Computed values

Task: estimate the r²SCAN-D4/SMD//B3LYP-D4 result for the aqueous cleavage of the Si-O bond of Si(NH2)(OH)2-OSiH3 (a cluster model of silicon oxynitride) by acid hydrolysis with H3O⁺ (3 further explicit waters, etchant at 1 mol/L, associative path) (remark: this method missed its lab check).
Answer: ΔG(TS3, H transfer) vs. separated reactants at 25 °C 2.0 kJ mol⁻¹